We ran DFT-r2SCAN on a complex of a Si substitutional on Hf and a Sc substitutional on Hf (Si_Hf–Sc_Hf) in m-hafnium oxide (in the q = -1 charge state) and found that its Bader atomic charge at a single O site (distance to defect centre: 3.1 Å) is -1.30 e, its Bader atomic charge at a single O site (distance to defect centre: 3.3 Å) is -1.36 e, its Bader atomic charge at a single O site (distance to defect centre: 3.6 Å) is -1.31 e, its Bader atomic charge at a single O site (distance to defect centre: 3.7 Å) is -1.35 e, its Bader atomic charge at a single Hf site (distance to defect centre: 3.7 Å) is 2.63 e and its Bader atomic charge at a single O site (distance to defect centre: 3.9 Å) is -1.29 e.